Simulation summary

At the r²SCAN level, Zr2CO (R-3m) shows a formation energy from the elements of -1.97 eV atom⁻¹.